First-principles data

1. MgScIr4 (F-43m, #216): DFT (PBEsol) Poisson's ratio (Hill) 0.324, polycrystalline longitudinal sound velocity 4.930 km s⁻¹, transverse wave speed cT in a polycrystalline solid 2.518 km s⁻¹, Debye temperature from elastic constants 331.5 K
2. Au2NiIn (I4/mmm, #139): r2SCAN meta-GGA enthalpy of formation -0.05 eV atom⁻¹
3. WTl2OF5 (I4mm, #107): r2SCAN meta-GGA (remark: doubtful: the average over energy may be far from the value at the Fermi level itself, and can even change the other way) density of states N(E) averaged over approximately EF ± 0.2 eV 0.613 states/eV per atom
4. ScPd2Sb (Fm-3m, #225): DFT (PBEsol) lowest ω_opt(Γ) (< 0 if imaginary) 81.82 1/cm
5. CdP2 (Pna21), +1% biaxial strain in the (100) plane: GLLB-SC electron effective mass m* 0.56 m₀
6. Au6Ga (R-3): r2SCAN meta-GGA density of states N(E) averaged over approximately EF ± 0.2 eV 0.276 states/eV per atom
7. ZrTiVN3 (P3m1, #156): rSCAN density of states N(E) averaged over approximately EF ± 0.4 eV 0.558 states/eV per atom
8. ZrGaAl2 (P4/mmm, #123): DFT (PBEsol) single-crystal elastic constant C13 70.84 GPa, single-crystal elastic constant C33 154.4 GPa, single-crystal elastic constant C44 64.35 GPa, Poisson's ratio (Hill) 0.270, polycrystalline longitudinal sound velocity 5.865 km s⁻¹, transverse wave speed cT in a polycrystalline solid 3.293 km s⁻¹
9. Co3Cu (Pmmn, #59): PBEsol+DMFT maximum PM-phase persistent d-shell moment 0.949 μB, highest instantaneous on-site magnetic moment of the d electrons 1.635 μB, m*/m_band 2.596
10. C5H3IN2O2 (P1, #1), under 4 GPa pressure: r2SCAN+D3(BJ)-ATM+SOC (remark: doubtful) electron effective mass m* 2.30 m₀
11. SnZrMoS6 (P3m1): HSEsol+SOC computed VBM–CBM gap 0.00 eV
12. NbRuNiSi3 (R3m, #160): r2SCAN meta-GGA density of states N(E) averaged over approximately EF ± 0.2 eV 0.410 states/eV per atom
13. CsFe2P2 (I4/mmm, #139), in the CsFe2As2 lattice: r2SCAN meta-GGA (remark: doubtful) total magnetic moment per atom 0.35 μB per atom
14. Y3NbO7 (Pnma, #62), in the La3NbO7 lattice: HSE06 hybrid DFT computed direct gap Eg,dir 4.455 eV
15. BaTiSe3 (P4mm, #99): SOGGA enthalpy of formation -1.43 eV atom⁻¹
16. BaZrO3 (I4/mcm), +4.5% shear strain between [100] and [001]: G0W0+BSE optical reflectivity at a wavelength of 589 nm 14.48 %, index of refraction at 589 nm 2.228